Relaxed structures from a DFT study of Ir(EtCp)(cod) adsorbed on Ir(211) precovered with 7.7 O per nm²

They can include metastable forms and reference structures, such as a clean host or a free molecule. Learned potentials proposed many of the starting structures, and made any amorphous part.

A slab (C15H21Ir121O14), relaxed in rev-vdW-DF2 with the first 60 atoms held:
171
Lattice="13.643 0 0 -2.7286 13.3674 0 0 0 30" pbc="T T F"
Ir 6.822 0 6
Ir -0.273 1.337 6
Ir 6.276 2.674 6
Ir -0.819 4.01 6
Ir 5.73 5.347 6
Ir -1.364 6.684 6
Ir 5.184 8.02 6
Ir -1.91 9.357 6
Ir 4.639 10.694 6
Ir -2.456 12.031 6
Ir 2.183 0.446 6.788
Ir 8.732 1.782 6.788
Ir 1.637 3.119 6.788
Ir 8.186 4.456 6.788
Ir 1.091 5.792 6.788
Ir 7.64 7.129 6.788
Ir 0.546 8.466 6.788
Ir 7.094 9.803 6.788
Ir 0 11.139 6.788
Ir 6.549 12.476 6.788
Ir 11.187 0.891 7.575
Ir 4.093 2.228 7.575
Ir 10.642 3.565 7.575
Ir 3.547 4.901 7.575
Ir 10.096 6.238 7.575
Ir 3.002 7.575 7.575
Ir 9.55 8.912 7.575
Ir 2.456 10.248 7.575
Ir 9.004 11.585 7.575
Ir 1.91 12.922 7.575
Ir 0 0 8.363
Ir 6.549 1.337 8.363
Ir -0.546 2.674 8.363
Ir 6.003 4.01 8.363
Ir -1.091 5.347 8.363
Ir 5.457 6.684 8.363
Ir -1.637 8.02 8.363
Ir 4.912 9.357 8.363
Ir -2.183 10.694 8.363
Ir 4.366 12.031 8.363
Ir 9.004 0.446 9.151
Ir 1.91 1.782 9.151
Ir 8.459 3.119 9.151
Ir 1.364 4.456 9.151
Ir 7.913 5.792 9.151
Ir 0.819 7.129 9.151
Ir 7.367 8.466 9.151
Ir 0.273 9.803 9.151
Ir 6.822 11.139 9.151
Ir -0.273 12.476 9.151
Ir 4.366 0.891 9.938
Ir 10.914 2.228 9.938
Ir 3.82 3.565 9.938
Ir 10.369 4.901 9.938
Ir 3.274 6.238 9.938
Ir 9.823 7.575 9.938
Ir 2.729 8.912 9.938
Ir 9.277 10.248 9.938
Ir 2.183 11.585 9.938
Ir 8.732 12.922 9.938
Ir 13.347 1.323 10.711
Ir 6.254 2.671 10.696
Ir 12.794 4.012 10.712
Ir 5.701 5.351 10.715
Ir 12.255 6.672 10.717
Ir 5.162 8.009 10.707
Ir 11.716 9.354 10.698
Ir 4.612 10.696 10.709
Ir 11.16 12.033 10.716
Ir 4.07 13.355 10.713
Ir 2.173 0.44 11.445
Ir 1.077 5.792 11.438
Ir 7.628 7.127 11.448
Ir 6.532 12.472 11.441
Ir 8.709 1.771 11.489
Ir 1.61 3.116 11.499
Ir 8.151 4.456 11.482
Ir 0.519 8.465 11.515
Ir 7.067 9.799 11.498
Ir -0.033 11.13 11.508
Ir 11.18 0.889 12.3
Ir 4.085 2.231 12.291
Ir 10.653 3.568 12.3
Ir 3.55 4.903 12.307
Ir 10.092 6.229 12.298
Ir 2.996 7.578 12.295
Ir 9.546 8.914 12.294
Ir 2.454 10.252 12.309
Ir 9.005 11.586 12.302
Ir 1.909 12.91 12.291
Ir 6.536 1.362 13.083
Ir 13.084 2.67 13.071
Ir 6.004 3.982 13.085
Ir 11.986 8.036 13.066
Ir 4.898 9.356 13.066
Ir 11.455 10.672 13.071
Ir 12.526 5.339 13.172
Ir 5.432 6.672 13.169
Ir 4.339 12.029 13.156
Ir 10.883 13.359 13.179
Ir 8.979 0.463 13.807
Ir 1.898 1.809 13.815
Ir 8.448 3.117 13.771
Ir 1.363 4.42 13.818
Ir 7.9 5.756 13.81
Ir 0.816 7.114 13.792
Ir 7.356 8.505 13.821
Ir 6.817 11.103 13.821
Ir -0.276 12.476 13.796
Ir 0.253 9.792 13.887
Ir 9.895 7.557 14.65
Ir 2.758 8.861 14.643
Ir 2.141 11.63 14.648
Ir 4.442 0.902 14.664
Ir 10.904 2.192 14.661
Ir 3.832 3.55 14.666
Ir 10.301 4.917 14.666
Ir 3.266 6.254 14.674
Ir 9.267 10.264 14.655
Ir 8.721 12.935 14.675
O 1.136 0.24 14.891
O 0.031 5.556 14.896
O 6.607 6.93 14.876
O 5.492 12.251 14.875
H -1.58 9.517 15.696
O 10.964 3.632 15.947
O 2.884 10.337 15.893
O 11.421 0.945 16.039
O 4.461 2.307 15.998
O 3.855 4.956 15.986
O 10.335 6.287 16.045
O 9.965 9.006 15.955
C -0.52 9.613 15.998
O 9.291 11.637 16.012
O 2.144 12.977 16.045
O 3.21 7.622 16.059
H -0.121 7.413 16.494
H -0.522 11.788 16.71
C 0.021 8.46 16.762
C -0.209 10.759 16.893
C 0.863 8.931 17.793
C 0.748 10.364 17.875
H 9.205 7.914 18.018
H 10.37 11.213 18.075
H 2.294 11.747 18.157
H 11.339 6.91 18.271
Ir -1.309 9.425 18.259
H 1.494 8.311 18.425
H 8.526 9.984 18.802
C 1.517 11.271 18.78
C 11.124 7.776 18.908
C 10.595 10.512 18.888
C 9.657 8.142 18.992
H 0.862 12.096 19.105
C 9.429 9.633 19.322
H -1.459 11.814 19.537
H 9.15 7.495 19.732
H 2.92 9.849 19.652
C -1.959 10.858 19.735
C -1.574 8.089 19.928
H -0.684 7.454 19.991
C 2.16 10.574 19.976
H 9.242 9.776 20.398
H 1.413 10.039 20.582
H 2.66 11.308 20.622
C -1.763 10.323 21.135
C 11.682 8.795 21.22
H 10.636 8.556 21.463
H -0.743 10.582 21.458
H 11.196 10.84 21.834
H -1.354 8.396 22.046

A slab (C15H21Ir121O14), relaxed in rev-vdW-DF2 with the first 60 atoms held:
171
Lattice="13.643 0 0 -2.7286 13.3674 0 0 0 30" pbc="T T F"
Ir 6.822 0 6
Ir -0.273 1.337 6
Ir 6.276 2.674 6
Ir -0.819 4.01 6
Ir 5.73 5.347 6
Ir -1.364 6.684 6
Ir 5.184 8.02 6
Ir -1.91 9.357 6
Ir 4.639 10.694 6
Ir -2.456 12.031 6
Ir 2.183 0.446 6.788
Ir 8.732 1.782 6.788
Ir 1.637 3.119 6.788
Ir 8.186 4.456 6.788
Ir 1.091 5.792 6.788
Ir 7.64 7.129 6.788
Ir 0.546 8.466 6.788
Ir 7.094 9.803 6.788
Ir 0 11.139 6.788
Ir 6.549 12.476 6.788
Ir 11.187 0.891 7.575
Ir 4.093 2.228 7.575
Ir 10.642 3.565 7.575
Ir 3.547 4.901 7.575
Ir 10.096 6.238 7.575
Ir 3.002 7.575 7.575
Ir 9.55 8.912 7.575
Ir 2.456 10.248 7.575
Ir 9.004 11.585 7.575
Ir 1.91 12.922 7.575
Ir 0 0 8.363
Ir 6.549 1.337 8.363
Ir -0.546 2.674 8.363
Ir 6.003 4.01 8.363
Ir -1.091 5.347 8.363
Ir 5.457 6.684 8.363
Ir -1.637 8.02 8.363
Ir 4.912 9.357 8.363
Ir -2.183 10.694 8.363
Ir 4.366 12.031 8.363
Ir 9.004 0.446 9.151
Ir 1.91 1.782 9.151
Ir 8.459 3.119 9.151
Ir 1.364 4.456 9.151
Ir 7.913 5.792 9.151
Ir 0.819 7.129 9.151
Ir 7.367 8.466 9.151
Ir 0.273 9.803 9.151
Ir 6.822 11.139 9.151
Ir -0.273 12.476 9.151
Ir 4.366 0.891 9.938
Ir 10.914 2.228 9.938
Ir 3.82 3.565 9.938
Ir 10.369 4.901 9.938
Ir 3.274 6.238 9.938
Ir 9.823 7.575 9.938
Ir 2.729 8.912 9.938
Ir 9.277 10.248 9.938
Ir 2.183 11.585 9.938
Ir 8.732 12.922 9.938
Ir 13.347 1.323 10.712
Ir 6.254 2.671 10.696
Ir 12.794 4.012 10.712
Ir 5.701 5.351 10.715
Ir 12.255 6.672 10.717
Ir 5.162 8.009 10.707
Ir 11.716 9.354 10.698
Ir 4.612 10.696 10.709
Ir 11.16 12.033 10.717
Ir 4.07 13.355 10.713
Ir 2.173 0.44 11.445
Ir 1.077 5.792 11.438
Ir 7.628 7.127 11.448
Ir 6.532 12.472 11.441
Ir 8.709 1.771 11.489
Ir 1.61 3.116 11.499
Ir 8.151 4.456 11.482
Ir 0.519 8.466 11.515
Ir 7.067 9.799 11.498
Ir -0.033 11.13 11.509
Ir 11.18 0.889 12.3
Ir 4.085 2.232 12.291
Ir 10.653 3.568 12.3
Ir 3.55 4.903 12.307
Ir 10.092 6.228 12.297
Ir 2.996 7.578 12.295
Ir 9.545 8.914 12.294
Ir 2.454 10.252 12.308
Ir 9.005 11.586 12.303
Ir 1.909 12.91 12.291
Ir 6.536 1.362 13.082
Ir 13.084 2.67 13.071
Ir 6.004 3.982 13.084
Ir 11.985 8.035 13.066
Ir 4.898 9.356 13.066
Ir 11.456 10.671 13.072
Ir 12.526 5.34 13.173
Ir 5.431 6.672 13.169
Ir 4.339 12.03 13.157
Ir 10.884 13.359 13.179
Ir 8.979 0.463 13.807
Ir 1.898 1.809 13.815
Ir 8.448 3.117 13.77
Ir 1.362 4.421 13.818
Ir 7.9 5.756 13.81
Ir 0.815 7.114 13.792
Ir 7.356 8.505 13.821
Ir 6.818 11.103 13.821
Ir -0.275 12.476 13.796
Ir 0.253 9.792 13.888
Ir 9.894 7.557 14.65
Ir 2.759 8.864 14.644
Ir 2.142 11.627 14.649
Ir 4.442 0.906 14.662
Ir 10.904 2.193 14.66
Ir 3.831 3.55 14.666
Ir 10.301 4.916 14.665
Ir 3.266 6.255 14.674
Ir 9.269 10.261 14.656
Ir 8.721 12.935 14.675
O 1.136 0.241 14.891
O 0.03 5.558 14.897
O 6.606 6.93 14.875
O 5.492 12.251 14.875
H -1.568 9.459 15.698
O 10.964 3.632 15.948
O 2.879 10.338 15.899
O 11.421 0.945 16.039
O 4.46 2.308 15.999
O 3.855 4.956 15.986
O 10.334 6.286 16.043
O 9.961 9.004 15.959
C -0.514 9.606 16.002
O 9.297 11.638 16.009
O 2.154 12.98 16.04
O 3.212 7.623 16.058
H -0.011 7.433 16.526
H -0.621 11.787 16.689
C 0.076 8.488 16.784
C -0.261 10.776 16.885
C 0.89 9.012 17.813
C 0.708 10.438 17.876
H 9.259 7.784 18.004
H 10.312 11.128 18.089
H 2.179 11.903 18.144
H 11.428 6.857 18.246
Ir -1.307 9.403 18.26
H 1.546 8.429 18.455
H 8.51 9.826 18.798
C 1.43 11.39 18.773
C 11.182 7.708 18.893
C 10.559 10.425 18.894
C 9.704 8.023 18.979
H 0.733 12.182 19.094
C 9.423 9.504 19.318
H 2.905 10.047 19.647
H -1.542 11.773 19.559
H 9.22 7.355 19.717
C -2.008 10.799 19.747
C -1.528 8.043 19.917
H -0.617 7.439 19.977
C 2.115 10.739 19.971
H 9.228 9.633 20.395
H 1.4 10.175 20.59
H 2.585 11.502 20.605
C -1.797 10.258 21.142
C 11.699 8.724 21.214
H 10.661 8.447 21.45
H -0.787 10.548 21.47
H 11.144 10.746 21.844
H -1.326 8.339 22.039

A slab (C15H21Ir121O14), relaxed in rev-vdW-DF2 with the first 60 atoms held:
171
Lattice="13.643 0 0 -2.7286 13.3674 0 0 0 30" pbc="T T F"
Ir 6.822 0 6
Ir -0.273 1.337 6
Ir 6.276 2.674 6
Ir -0.819 4.01 6
Ir 5.73 5.347 6
Ir -1.364 6.684 6
Ir 5.184 8.02 6
Ir -1.91 9.357 6
Ir 4.639 10.694 6
Ir -2.456 12.031 6
Ir 2.183 0.446 6.788
Ir 8.732 1.782 6.788
Ir 1.637 3.119 6.788
Ir 8.186 4.456 6.788
Ir 1.091 5.792 6.788
Ir 7.64 7.129 6.788
Ir 0.546 8.466 6.788
Ir 7.094 9.803 6.788
Ir 0 11.139 6.788
Ir 6.549 12.476 6.788
Ir 11.187 0.891 7.575
Ir 4.093 2.228 7.575
Ir 10.642 3.565 7.575
Ir 3.547 4.901 7.575
Ir 10.096 6.238 7.575
Ir 3.002 7.575 7.575
Ir 9.55 8.912 7.575
Ir 2.456 10.248 7.575
Ir 9.004 11.585 7.575
Ir 1.91 12.922 7.575
Ir 0 0 8.363
Ir 6.549 1.337 8.363
Ir -0.546 2.674 8.363
Ir 6.003 4.01 8.363
Ir -1.091 5.347 8.363
Ir 5.457 6.684 8.363
Ir -1.637 8.02 8.363
Ir 4.912 9.357 8.363
Ir -2.183 10.694 8.363
Ir 4.366 12.031 8.363
Ir 9.004 0.446 9.151
Ir 1.91 1.782 9.151
Ir 8.459 3.119 9.151
Ir 1.364 4.456 9.151
Ir 7.913 5.792 9.151
Ir 0.819 7.129 9.151
Ir 7.367 8.466 9.151
Ir 0.273 9.803 9.151
Ir 6.822 11.139 9.151
Ir -0.273 12.476 9.151
Ir 4.366 0.891 9.938
Ir 10.914 2.228 9.938
Ir 3.82 3.565 9.938
Ir 10.369 4.901 9.938
Ir 3.274 6.238 9.938
Ir 9.823 7.575 9.938
Ir 2.729 8.912 9.938
Ir 9.277 10.248 9.938
Ir 2.183 11.585 9.938
Ir 8.732 12.922 9.938
Ir 13.345 1.324 10.71
Ir 6.254 2.67 10.698
Ir 12.793 4.012 10.712
Ir 5.701 5.351 10.715
Ir 12.254 6.672 10.718
Ir 5.16 8.008 10.707
Ir 11.712 9.353 10.698
Ir 4.609 10.696 10.71
Ir 11.159 12.034 10.715
Ir 4.068 13.356 10.717
Ir 2.171 0.444 11.447
Ir 1.076 5.787 11.439
Ir 7.629 7.127 11.447
Ir 6.534 12.472 11.44
Ir 8.708 1.772 11.489
Ir 1.61 3.116 11.5
Ir 8.152 4.457 11.481
Ir 0.522 8.456 11.495
Ir 7.069 9.801 11.497
Ir -0.034 11.137 11.487
Ir 11.179 0.89 12.302
Ir 4.086 2.231 12.293
Ir 10.654 3.569 12.3
Ir 3.55 4.903 12.307
Ir 10.095 6.23 12.298
Ir 2.994 7.574 12.296
Ir 9.544 8.915 12.291
Ir 2.471 10.253 12.303
Ir 9.009 11.587 12.309
Ir 1.909 12.912 12.297
Ir 6.533 1.362 13.088
Ir 13.084 2.672 13.073
Ir 6.006 3.982 13.087
Ir 11.992 8.042 13.088
Ir 4.902 9.355 13.065
Ir -2.178 10.666 13.088
Ir 12.527 5.343 13.171
Ir 5.431 6.671 13.165
Ir 4.344 12.03 13.162
Ir 10.882 13.356 13.171
Ir 8.978 0.464 13.81
Ir 1.896 1.815 13.819
Ir 8.448 3.115 13.77
Ir 1.364 4.42 13.819
Ir 7.898 5.761 13.804
Ir 0.798 7.141 13.81
Ir 7.353 8.503 13.819
Ir 0.269 9.799 13.787
Ir 6.824 11.102 13.82
Ir -0.285 12.449 13.806
Ir 2.739 8.86 14.64
Ir 4.437 0.891 14.669
Ir 10.908 2.196 14.661
Ir 3.832 3.545 14.667
Ir 10.289 4.919 14.661
Ir 3.269 6.256 14.666
Ir 9.891 7.583 14.658
Ir 9.286 10.228 14.662
Ir 2.113 11.625 14.657
Ir 8.716 12.95 14.669
O 1.139 0.245 14.878
O 0.039 5.567 14.898
O 6.601 6.93 14.873
O 5.499 12.251 14.88
O 10.967 3.643 15.947
O 2.849 10.33 15.892
O 11.415 0.949 16.047
O 4.447 2.301 16.003
O 3.857 4.956 15.985
O 10.262 6.281 16.045
O 9.928 8.988 16.002
O 9.312 11.643 15.976
O 3.233 7.629 16.052
O 2.096 12.958 16.061
H -0.791 8.972 16.201
H -1.704 11.149 16.323
H -1.138 5.768 16.922
C -0.521 9.545 17.11
H 1.573 6.084 17.19
H 1.323 8.44 17.27
C -1.206 10.889 17.269
H -0.452 11.674 17.443
C 0.695 9.196 17.751
H 10.407 10.578 17.944
C -1.078 6.035 17.974
H 1.505 4.612 18.132
C 1.481 5.715 18.223
H 1.943 10.899 18.15
C 11.37 10.867 18.384
H 10.407 6.327 18.531
H 3.602 5.887 18.578
C 0.128 6.079 18.741
Ir -0.939 8.154 18.747
C 1.423 10.105 18.716
C 11.449 6.318 18.838
H -2.413 11.884 18.798
C 2.664 6.188 19.06
H 2.673 7.283 19.156
H 2.212 9.515 19.206
C -1.951 9.894 19.493
H 0.11 11.688 19.457
C 0.494 10.712 19.788
H 2.645 5.752 20.071
C -0.231 6.492 20.07
C 11.975 6.634 20.133
H 10.824 9.565 20.077
C -0.679 9.803 20.131
H 1.076 10.904 20.701
H 0.46 6.644 20.894
H 11.397 6.884 21.02
H -0.667 9.386 21.144

A slab (C15H21Ir121O14), relaxed in rev-vdW-DF2 with the first 60 atoms held:
171
Lattice="13.643 0 0 -2.7286 13.3674 0 0 0 30" pbc="T T F"
Ir 6.822 0 6
Ir -0.273 1.337 6
Ir 6.276 2.674 6
Ir -0.819 4.01 6
Ir 5.73 5.347 6
Ir -1.364 6.684 6
Ir 5.184 8.02 6
Ir -1.91 9.357 6
Ir 4.639 10.694 6
Ir -2.456 12.031 6
Ir 2.183 0.446 6.788
Ir 8.732 1.782 6.788
Ir 1.637 3.119 6.788
Ir 8.186 4.456 6.788
Ir 1.091 5.792 6.788
Ir 7.64 7.129 6.788
Ir 0.546 8.466 6.788
Ir 7.094 9.803 6.788
Ir 0 11.139 6.788
Ir 6.549 12.476 6.788
Ir 11.187 0.891 7.575
Ir 4.093 2.228 7.575
Ir 10.642 3.565 7.575
Ir 3.547 4.901 7.575
Ir 10.096 6.238 7.575
Ir 3.002 7.575 7.575
Ir 9.55 8.912 7.575
Ir 2.456 10.248 7.575
Ir 9.004 11.585 7.575
Ir 1.91 12.922 7.575
Ir 0 0 8.363
Ir 6.549 1.337 8.363
Ir -0.546 2.674 8.363
Ir 6.003 4.01 8.363
Ir -1.091 5.347 8.363
Ir 5.457 6.684 8.363
Ir -1.637 8.02 8.363
Ir 4.912 9.357 8.363
Ir -2.183 10.694 8.363
Ir 4.366 12.031 8.363
Ir 9.004 0.446 9.151
Ir 1.91 1.782 9.151
Ir 8.459 3.119 9.151
Ir 1.364 4.456 9.151
Ir 7.913 5.792 9.151
Ir 0.819 7.129 9.151
Ir 7.367 8.466 9.151
Ir 0.273 9.803 9.151
Ir 6.822 11.139 9.151
Ir -0.273 12.476 9.151
Ir 4.366 0.891 9.938
Ir 10.914 2.228 9.938
Ir 3.82 3.565 9.938
Ir 10.369 4.901 9.938
Ir 3.274 6.238 9.938
Ir 9.823 7.575 9.938
Ir 2.729 8.912 9.938
Ir 9.277 10.248 9.938
Ir 2.183 11.585 9.938
Ir 8.732 12.922 9.938
Ir 13.347 1.328 10.72
Ir 6.248 2.671 10.702
Ir 12.8 4.01 10.719
Ir 5.703 5.348 10.714
Ir 12.253 6.671 10.717
Ir 5.164 8.007 10.712
Ir 11.717 9.353 10.697
Ir 4.617 10.691 10.698
Ir 11.157 12.033 10.716
Ir 4.068 13.362 10.701
Ir 2.17 0.441 11.441
Ir 1.078 5.792 11.439
Ir 7.628 7.12 11.449
Ir 8.706 1.779 11.475
Ir 1.621 3.12 11.488
Ir 8.154 4.443 11.502
Ir 0.518 8.462 11.512
Ir 7.067 9.796 11.488
Ir -0.033 11.129 11.51
Ir 6.516 12.484 11.487
Ir 11.189 0.886 12.286
Ir 4.076 2.232 12.294
Ir 10.646 3.565 12.285
Ir 3.552 4.9 12.311
Ir 10.093 6.231 12.302
Ir 2.999 7.581 12.296
Ir 9.543 8.915 12.291
Ir 2.453 10.251 12.299
Ir 9.015 11.593 12.299
Ir 1.901 12.907 12.288
Ir 6.515 1.325 13.062
Ir 13.07 2.667 13.103
Ir 6.004 3.973 13.086
Ir 11.988 8.037 13.068
Ir 4.899 9.381 13.077
Ir 11.457 10.669 13.071
Ir 4.375 12.039 13.092
Ir 12.523 5.341 13.175
Ir 5.426 6.691 13.164
Ir 10.89 13.358 13.187
Ir 8.942 0.405 13.848
Ir 1.891 1.808 13.811
Ir 1.361 4.419 13.812
Ir 7.906 5.741 13.815
Ir 0.82 7.118 13.79
Ir 7.358 8.498 13.809
Ir 6.807 11.152 13.766
Ir -0.266 12.477 13.798
Ir 8.395 3.133 13.853
Ir 0.262 9.799 13.883
Ir 9.886 7.564 14.648
Ir 2.768 8.885 14.647
Ir 9.253 10.257 14.65
Ir 2.224 11.631 14.646
Ir 4.45 0.901 14.663
Ir 11.011 2.24 14.657
Ir 3.828 3.548 14.668
Ir 10.326 4.923 14.672
Ir 3.265 6.256 14.674
Ir 8.69 12.9 14.67
O 1.147 0.235 14.899
O 0.038 5.56 14.894
O 6.608 6.921 14.868
O 8.866 1.808 15.278
H -1.57 9.5 15.69
O 11.072 3.706 15.942
O 2.913 10.341 15.919
O 11.616 0.927 15.963
O 4.437 2.298 16.004
O 3.838 4.955 15.989
O 10.328 6.308 16.046
O 9.936 9.002 15.962
C -0.513 9.623 15.993
O 9.24 11.609 16.023
O 2.219 12.985 16.03
O 3.211 7.627 16.052
H -0.058 7.437 16.506
H -0.571 11.802 16.689
C 0.054 8.489 16.768
C -0.233 10.783 16.88
C 0.881 8.989 17.797
C 0.73 10.42 17.867
H 9.229 7.859 18.015
H 10.344 11.187 18.083
H 2.23 11.855 18.143
H 11.384 6.899 18.248
Ir -1.304 9.429 18.252
H 1.525 8.389 18.435
H 8.522 9.92 18.8
C 1.472 11.351 18.769
C 11.156 7.756 18.894
C 10.582 10.482 18.889
C 9.684 8.096 18.986
H 0.791 12.154 19.097
C 9.431 9.582 19.319
H -1.494 11.805 19.545
H 2.923 9.975 19.634
H 9.195 7.439 19.73
C -1.977 10.84 19.738
C -1.544 8.078 19.914
H -0.643 7.458 19.972
C 2.144 10.678 19.963
H 9.241 9.719 20.396
H 1.418 10.123 20.576
H 2.627 11.428 20.603
C -1.772 10.3 21.134
C 11.7 8.768 21.211
H 10.658 8.51 21.451
H -0.755 10.574 21.458
H 11.179 10.8 21.837
H -1.33 8.374 22.034

A slab (C15H21Ir121O14), relaxed in rev-vdW-DF2 with the first 60 atoms held:
171
Lattice="13.643 0 0 -2.7286 13.3674 0 0 0 30" pbc="T T F"
Ir 6.822 0 6
Ir -0.273 1.337 6
Ir 6.276 2.674 6
Ir -0.819 4.01 6
Ir 5.73 5.347 6
Ir -1.364 6.684 6
Ir 5.184 8.02 6
Ir -1.91 9.357 6
Ir 4.639 10.694 6
Ir -2.456 12.031 6
Ir 2.183 0.446 6.788
Ir 8.732 1.782 6.788
Ir 1.637 3.119 6.788
Ir 8.186 4.456 6.788
Ir 1.091 5.792 6.788
Ir 7.64 7.129 6.788
Ir 0.546 8.466 6.788
Ir 7.094 9.803 6.788
Ir 0 11.139 6.788
Ir 6.549 12.476 6.788
Ir 11.187 0.891 7.575
Ir 4.093 2.228 7.575
Ir 10.642 3.565 7.575
Ir 3.547 4.901 7.575
Ir 10.096 6.238 7.575
Ir 3.002 7.575 7.575
Ir 9.55 8.912 7.575
Ir 2.456 10.248 7.575
Ir 9.004 11.585 7.575
Ir 1.91 12.922 7.575
Ir 0 0 8.363
Ir 6.549 1.337 8.363
Ir -0.546 2.674 8.363
Ir 6.003 4.01 8.363
Ir -1.091 5.347 8.363
Ir 5.457 6.684 8.363
Ir -1.637 8.02 8.363
Ir 4.912 9.357 8.363
Ir -2.183 10.694 8.363
Ir 4.366 12.031 8.363
Ir 9.004 0.446 9.151
Ir 1.91 1.782 9.151
Ir 8.459 3.119 9.151
Ir 1.364 4.456 9.151
Ir 7.913 5.792 9.151
Ir 0.819 7.129 9.151
Ir 7.367 8.466 9.151
Ir 0.273 9.803 9.151
Ir 6.822 11.139 9.151
Ir -0.273 12.476 9.151
Ir 4.366 0.891 9.938
Ir 10.914 2.228 9.938
Ir 3.82 3.565 9.938
Ir 10.369 4.901 9.938
Ir 3.274 6.238 9.938
Ir 9.823 7.575 9.938
Ir 2.729 8.912 9.938
Ir 9.277 10.248 9.938
Ir 2.183 11.585 9.938
Ir 8.732 12.922 9.938
Ir 13.345 1.324 10.71
Ir 6.254 2.67 10.698
Ir 12.794 4.012 10.711
Ir 5.701 5.35 10.715
Ir 12.254 6.672 10.717
Ir 5.161 8.008 10.709
Ir 11.712 9.353 10.697
Ir 4.607 10.696 10.711
Ir 11.159 12.035 10.715
Ir 4.069 13.356 10.716
Ir 2.172 0.444 11.446
Ir 1.076 5.788 11.439
Ir 7.629 7.127 11.448
Ir 6.533 12.472 11.44
Ir 8.709 1.772 11.491
Ir 1.61 3.116 11.498
Ir 8.152 4.456 11.482
Ir 0.522 8.456 11.495
Ir 7.067 9.8 11.499
Ir -0.033 11.138 11.489
Ir 11.179 0.888 12.301
Ir 4.087 2.231 12.293
Ir 10.654 3.57 12.302
Ir 3.55 4.903 12.306
Ir 10.094 6.23 12.298
Ir 2.996 7.574 12.299
Ir 9.545 8.915 12.291
Ir 2.467 10.252 12.301
Ir 9.009 11.587 12.306
Ir 1.913 12.912 12.296
Ir 6.535 1.361 13.085
Ir 13.082 2.67 13.07
Ir 6.007 3.981 13.088
Ir 11.993 8.045 13.088
Ir 4.898 9.354 13.069
Ir 11.463 10.669 13.084
Ir 12.527 5.345 13.166
Ir 5.428 6.67 13.168
Ir 4.342 12.029 13.166
Ir 10.89 13.356 13.172
Ir 8.978 0.46 13.809
Ir 1.899 1.82 13.816
Ir 8.451 3.117 13.771
Ir 1.364 4.42 13.819
Ir 7.901 5.756 13.811
Ir 0.799 7.141 13.809
Ir 7.354 8.5 13.818
Ir 0.263 9.799 13.791
Ir 6.822 11.103 13.821
Ir -0.278 12.455 13.8
Ir 4.439 0.894 14.661
Ir 10.905 2.189 14.66
Ir 3.83 3.554 14.668
Ir 10.305 4.923 14.668
Ir 3.268 6.244 14.67
Ir 9.898 7.568 14.657
Ir 2.727 8.882 14.651
Ir 9.275 10.233 14.655
Ir 2.12 11.602 14.665
Ir 8.72 12.946 14.669
O 1.141 0.259 14.883
O 0.037 5.561 14.883
O 6.603 6.927 14.872
O 5.497 12.249 14.882
O 10.968 3.632 15.943
O 11.419 0.944 16.047
O 4.446 2.3 15.998
O 3.834 4.951 15.999
O 10.347 6.292 16.041
O 3.264 7.634 16.029
O 9.906 8.987 15.992
O 2.775 10.314 15.953
O 9.331 11.642 15.982
O 2.126 12.968 16.044
H -1.973 11.636 16.311
H -1.423 8.996 16.547
H -0.056 7.015 16.87
C -1.152 11.207 16.88
C -0.833 9.803 16.976
C -0.17 11.933 17.632
H 1.933 8.335 17.669
H -0.099 13.015 17.722
C 0.303 9.653 17.845
C 0.171 7.115 17.942
H 9.851 9.828 18.035
H 0.739 6.221 18.235
C 0.98 8.378 18.226
C 0.681 10.968 18.28
H -0.787 7.109 18.482
H 10.018 12.176 18.467
H 1.537 11.197 18.911
Ir -1.417 10.703 18.992
C 10.118 10.118 19.054
H 1.274 8.43 19.288
C 10.248 11.509 19.308
H 9.208 8.286 19.682
H 11.378 7.574 20.122
C 9.821 9.083 20.127
H 10.513 13.178 20.592
C 11.103 8.457 20.718
C -1.357 9.401 20.72
C 10.152 12.143 20.677
H -0.38 8.907 20.76
H 9.209 9.539 20.92
H 9.092 12.21 20.989
C -1.414 10.756 21.153
H -0.463 11.205 21.463
H 10.914 8.086 21.744
C 10.983 11.399 21.745
H 10.375 10.634 22.25
H -2.356 12.112 22.524
